CuInZrTe4 (Cmcm, orthorhombic) / r²SCAN+rVV10 / volume: 30.3 Å³/atom
CaZn2O3 (Cc) / r2SCAN / volume: 13.1 Å³/atom
LiSi2N3 (Cc) / r2SCAN / volume: 9.5 Å³/atom
CrWF7 (P42/mmc, tetragonal) / r²SCAN+U+rVV10 / volume: 16.4 Å³/atom
Zn2TiTe4 (P4/mmm) / r²SCAN+rVV10 / volume: 26.1 Å³/atom
WSbO5 (Cc, monoclinic) / r²SCAN+rVV10 / volume: 12.5 Å³/atom
LiMgZnTa2N5 (Cc) / r2SCAN / volume: 12.9 Å³/atom
Cd3SnP2S2 (I-42d, tetragonal) / r²SCAN+rVV10 / volume: 25.1 Å³/atom